DFT results

Q: What does MACE-MPA-0 (machine-learned potential) give for MgPb2SnSeS3 (Pm)?
A: The transverse elastic wave velocity in the polycrystal is 1.750 km s⁻¹ and the elastic-constant Debye temperature T_D is 197.8 K.

Q: What does PET-MAD-S 1.6 (machine-learned potential) give for RbK2Nb3O9 (P3m1)?
A: The transverse elastic wave velocity in the polycrystal is 2.664 km s⁻¹ and the elastic-constant Debye temperature T_D is 376.1 K.

Q: What does MACE-MPA-0 (machine-learned potential) give for Na2InSbI3Br3 (P1)?
A: The transverse elastic wave velocity in the polycrystal is 1.070 km s⁻¹ and the elastic-constant Debye temperature T_D is 104.9 K.

Q: What does PET-OMAD-S (machine-learned potential) give for CsKLi2ZrSe4 (P2)?
A: The transverse elastic wave velocity in the polycrystal is 1.525 km s⁻¹ and the elastic-constant Debye temperature T_D is 163.0 K.

Task: estimate the SevenNet-0 (machine-learned potential) result for Ag3PdNi (P2/m).
Answer: transverse elastic wave velocity in the polycrystal 1.692 km s⁻¹ and elastic-constant Debye temperature T_D 226.4 K

Task: estimate the Stillinger-Weber (force field) result for Cd5STeSe3 (P1).
Answer: transverse elastic wave velocity in the polycrystal 2.306 km s⁻¹ and elastic-constant Debye temperature T_D 250.5 K

Q: What does GGA-PBEsol give for K3AgAu2Cl6 (C2/m)?
A: The transverse elastic wave velocity in the polycrystal is 0.643 km s⁻¹ and the elastic-constant Debye temperature T_D is 65.22 K.

Q: What does PET-MAD-S 1.6 (machine-learned potential) give for ZnCd2HgSe4 (Cm)?
A: The transverse elastic wave velocity in the polycrystal is 1.674 km s⁻¹ and the elastic-constant Debye temperature T_D is 185.7 K.

Q: What does GGA-PBEsol give for SrPbSe2 (P4/mmm)?
A: The transverse elastic wave velocity in the polycrystal is 2.050 km s⁻¹ and the elastic-constant Debye temperature T_D is 221.0 K.

Task: estimate the EAM (force field) result for NiPt2Au9 (C2/m).
Answer: transverse elastic wave velocity in the polycrystal 1.307 km s⁻¹ and elastic-constant Debye temperature T_D 174.6 K

Task: estimate the PET-MAD-S 1.6 (machine-learned potential) result for NaAlPoTe (Ima2).
Answer: transverse elastic wave velocity in the polycrystal 1.305 km s⁻¹ and elastic-constant Debye temperature T_D 139.2 K

Q: What does GGA-PBEsol give for ordered AlP0.25As0.75 (Pmm2)?
A: The transverse elastic wave velocity in the polycrystal is 3.479 km s⁻¹ and the elastic-constant Debye temperature T_D is 409.7 K.

Task: estimate the DFT-LDA result for Na2GeBrCl3 (Amm2).
Answer: transverse elastic wave velocity in the polycrystal 1.955 km s⁻¹ and elastic-constant Debye temperature T_D 227.0 K

Q: What does GGA-PBEsol give for Ag2AlBTeSe3 (P1)?
A: The transverse elastic wave velocity in the polycrystal is 1.898 km s⁻¹ and the elastic-constant Debye temperature T_D is 225.0 K.

Task: estimate the GGA-PBEsol result for K2Ca2IBr5 (Amm2).
Answer: transverse elastic wave velocity in the polycrystal 1.321 km s⁻¹ and elastic-constant Debye temperature T_D 138.4 K

Task: estimate the PET-OMat-S (machine-learned potential) result for Ni9GaGe2 (P-3m1).
Answer: transverse elastic wave velocity in the polycrystal 3.045 km s⁻¹ and elastic-constant Debye temperature T_D 450.4 K

Task: estimate the GGA-PBEsol result for GaAl2P2As (I-4m2).
Answer: transverse elastic wave velocity in the polycrystal 3.652 km s⁻¹ and elastic-constant Debye temperature T_D 437.4 K

Q: What does PET-MAD-S 1.6 (machine-learned potential) give for FrRb2I2Br (Cm)?
A: The transverse elastic wave velocity in the polycrystal is 1.121 km s⁻¹ and the elastic-constant Debye temperature T_D is 99.93 K.

Task: estimate the PET-OMat-S+D3(BJ) (machine-learned potential) result for Li2InGaS3Se (P1).
Answer: transverse elastic wave velocity in the polycrystal 2.289 km s⁻¹ and elastic-constant Debye temperature T_D 273.9 K

Task: estimate the GGA-PBEsol result for AgInSnTe3Se (P1).
Answer: transverse elastic wave velocity in the polycrystal 1.554 km s⁻¹, elastic-constant Debye temperature T_D 162.9 K and reciprocal of the direction-averaged inverse hole effective mass 0.227 m_e

Task: estimate the GGA-PBEsol result for Al4N3P (Cm).
Answer: transverse elastic wave velocity in the polycrystal 5.091 km s⁻¹ and elastic-constant Debye temperature T_D 725.8 K

Task: estimate the MACE-MPA-0 (machine-learned potential) result for Ba3SrHf2Se6S2 (C2).
Answer: transverse elastic wave velocity in the polycrystal 1.571 km s⁻¹ and elastic-constant Debye temperature T_D 162.8 K

Task: estimate the PET-MAD-S 1.6 (machine-learned potential) result for ordered AlP0.4Sb0.6 (C2).
Answer: transverse elastic wave velocity in the polycrystal 3.083 km s⁻¹ and elastic-constant Debye temperature T_D 346.5 K

Q: What does GGA-PBEsol give for AlB4N5 (R3m)?
A: The transverse elastic wave velocity in the polycrystal is 8.373 km s⁻¹ and the elastic-constant Debye temperature T_D is 1457 K.